DFT results

an extra Cl atom in amorphous Ti42C17N41, mean over cells by DFT-r2SCAN (remark: not checked against measurements; the glass itself settled at a saddle, which makes this unsure; an unconverged hop may be higher; leaves out a cell with no converged saddle; a learned potential made the glass) → zero-point correction to the activation energy of permeation (from Cl2 gas) 0.03 eV